Compound & System & Method & Remark & E° vs SHE [V] \\
\hline
the aqueous half-reaction [TeO(OH)5]⁻ + 2 H⁺ + 2 e⁻ ⇌ [TeO2(OH)]⁻ + 3 H2O & - & ωB97M-V/C-PCM//B3LYP-D4 with no outer waters & the same calculation in ωB97M-V/SMD missed its lab check & 0.91 \\
aqueous half-reaction [TiO(H2O)5]²⁺ + H⁺ + e⁻ ⇌ [Ti(OH)(H2O)5]²⁺ & - & r²SCAN-D4/SMD//B3LYP-D4 with no outer waters & the same calculation in ωB97M-V/SMD missed its lab check; the method's mean absolute error on like measurements is 0.26 V & -0.17 \\
aqueous half-reaction [RuO2F3(H2O)]⁻ + 2 H⁺ + 2 e⁻ ⇌ [RuF3(OH)2(H2O)]⁻ & - & r²SCAN-D4/SMD//B3LYP-D4 with 12 explicit outer waters & the method's mean absolute error on like measurements is 0.30 V & 0.98 \\
aqueous half-reaction [MoCl4(H2O)2] + e⁻ ⇌ [MoCl4(H2O)2]⁻ & - & ωB97M-V/SMD//B3LYP-D4 with no outer waters and a literature proton hydration energy & this method missed its lab check; the method's mean absolute error on like measurements is 0.49 V & 1.02 \\
aqueous half-reaction [MoCl5(H2O)] + e⁻ ⇌ [MoCl5(H2O)]⁻ & - & ωB97M-V/C-PCM//B3LYP-D4 with no outer waters and a literature proton hydration energy & the same calculation in ωB97M-V/SMD missed its lab check & 2.18 \\
aqueous half-reaction [Cu(NH3)4(H2O)2]²⁺ + e⁻ ⇌ [Cu(NH3)4]⁺ + 2 H2O & - & ωB97M-V/C-PCM//B3LYP-D4 with no outer waters and a literature proton hydration energy & the same calculation in ωB97M-V/SMD missed its lab check & 0.26 \\
the aqueous half-reaction [Cu(C2H6O7P2)(H2O)3] + e⁻ ⇌ [Cu(C2H6O7P2)(H2O)]⁻ + 2 H2O & ligand, in any protonation state: 1-hydroxyethane-1,1-diphosphonate & r²SCAN-D4/SMD//B3LYP-D4 with no outer waters and a literature proton hydration energy & the same calculation in ωB97M-V/SMD missed its lab check; the method's mean absolute error on like measurements is 0.26 V & -0.06 \\
the aqueous half-reaction [MoO2Cl2(OH)(H2O)]⁻ + e⁻ ⇌ [MoO2Cl2(OH)]²⁻ + H2O & - & LC-ωPBE-D3(BJ)/SMD//B3LYP-D4 with no outer waters and a literature proton hydration energy & the same calculation in ωB97M-V/SMD missed its lab check; the method's mean absolute error on like measurements is 0.44 V & -0.18 \\
aqueous half-reaction [VCl(H2O)5]²⁺ + e⁻ ⇌ [VCl(H2O)5]⁺ & - & LC-ωPBE-D3(BJ)/SMD//B3LYP-D4 with no outer waters and a literature proton hydration energy & the same calculation in ωB97M-V/SMD missed its lab check; the method's mean absolute error on like measurements is 0.44 V & 0.40 \\
aqueous half-reaction [Mn(HO2)2(H2O2)(OH)(H2O)2] + e⁻ ⇌ [Mn(HO2)3(H2O)3]⁻ & ligand, in any protonation state: peroxide & PBE0-D3(BJ)/SMD//B3LYP-D4 with 12 explicit outer waters & the method's mean absolute error on like measurements is 0.19 V & 0.21 \\
the aqueous half-reaction [Co(HO2)(H2O2)(O2)(H2O)3] + e⁻ ⇌ [Co(HO2)3(H2O)3]⁻ & ligand, in any protonation state: peroxide & ωB97M-V/SMD//B3LYP-D4 with 12 explicit outer waters & the method's mean absolute error on like measurements is 0.19 V; a ligand is largely a radical, so the oxidation state is only formal & 0.74 \\
aqueous half-reaction [SnCl(H2O)5]³⁺ + 2 e⁻ ⇌ [SnCl(H2O)3]⁺ + 2 H2O & - & LC-ωPBE-D3(BJ)/SMD//B3LYP-D4 with no outer waters and a literature proton hydration energy & the same calculation in ωB97M-V/SMD missed its lab check; the method's mean absolute error on like measurements is 0.44 V & 0.96 \\